First-principles data

Within r²SCAN+U+rVV10, Cu(CO)(BF4) (space group R3m) is found to have a cell volume per atom of 15.9 Å^3/atom.
Within r²SCAN, Sc₄N₃ (space group R3̄m) is found to have a B0 of 143 GPa.
Within r²SCAN, Nb₂CaBaO₆ (space group Pmn2₁) is found to have a ΔR between polarizations at 633 nm of 9 points and a CIELAB a* − b* of 36.
ZnHg₃S₄ (space group Pmn2₁) was studied in HSE06, where its calculated lowest direct bandgap equals 1.07 eV.